Simulation summary

gas-phase reaction SiH₂I₂ + CH₃SH → SiHI₂SCH₃ + H₂ | ωB97M-V//ωB97X-D3(BJ) | Eckart tunneling factor at the highest transition state (100 °C): 5 | Eckart tunneling factor at the highest transition state (200 °C): 2.4 | Eckart tunneling factor at the highest transition state (300 °C): 1.8 | Eckart tunneling factor at the highest transition state (400 °C): 1.5
gas-phase protolysis Ti(N(CH3)2)2Cl2 + HI → Ti(N(CH3)2)2ClI + HCl | ωB97M-V//ωB97X-D3(BJ) | Eckart tunneling factor at the highest transition state (100 °C): 1.1 | Eckart tunneling factor at the highest transition state (200 °C): 1 | Eckart tunneling factor at the highest transition state (300 °C): 1 | Eckart tunneling factor at the highest transition state (400 °C): 1
gas-phase reaction Ta(NH₂)₃Cl₂ + NH₃ → Ta(NH₂)₄Cl + HCl | ωB97M-V//ωB97X-D3(BJ) | Eckart tunneling factor at the highest transition state (100 °C): 1 | Eckart tunneling factor at the highest transition state (200 °C): 1 | Eckart tunneling factor at the highest transition state (300 °C): 1 | Eckart tunneling factor at the highest transition state (400 °C): 1
gas-phase reaction WO₂ClF + HF → WO₂F₂ + HCl | ωB97M-V//ωB97X-D3(BJ) | Eckart tunneling factor at the highest transition state (100 °C): 1.2 | Eckart tunneling factor at the highest transition state (200 °C): 1.1 | Eckart tunneling factor at the highest transition state (300 °C): 1.1 | Eckart tunneling factor at the highest transition state (400 °C): 1.1
gas-phase ligand-exchange reaction SiHCl₂CH₂CH₃ + Zn(C₂H₅)₂ → SiCl₂(CH₂CH₃)₂ + ZnH(C₂H₅) | ωB97M-V//ωB97X-D3(BJ) | Eckart tunneling factor at the highest transition state (100 °C): 1 | Eckart tunneling factor at the highest transition state (200 °C): 1 | Eckart tunneling factor at the highest transition state (300 °C): 1 | Eckart tunneling factor at the highest transition state (400 °C): 1
the gas-phase ligand exchange In(CH3)3 + SiF4 → In(CH3)2F + SiF3CH3 | ωB97M-V//ωB97X-D3(BJ) | Eckart tunneling factor at the highest transition state (100 °C): 1 | Eckart tunneling factor at the highest transition state (200 °C): 1 | Eckart tunneling factor at the highest transition state (300 °C): 1 | Eckart tunneling factor at the highest transition state (400 °C): 1
the gas-phase ligand exchange RhCl3 + SiH3N(CH3)2 → Rh(N(CH3)2)Cl2 + SiH3Cl | ωB97M-V//ωB97X-D3(BJ) | Eckart tunneling factor at the highest transition state (100 °C, singlet path): 1 | Eckart tunneling factor at the highest transition state (200 °C, singlet path): 1 | Eckart tunneling factor at the highest transition state (300 °C, singlet path): 1 | Eckart tunneling factor at the highest transition state (400 °C, singlet path): 1
the gas-phase oxidative addition CoCl2 + CH3CH2I → Co(C2H5)Cl2I | ωB97M-V//ωB97X-D3(BJ) | Eckart tunneling factor at the highest transition state (100 °C, quartet path): 1 | Eckart tunneling factor at the highest transition state (200 °C, quartet path): 1 | Eckart tunneling factor at the highest transition state (300 °C, quartet path): 1 | Eckart tunneling factor at the highest transition state (400 °C, quartet path): 1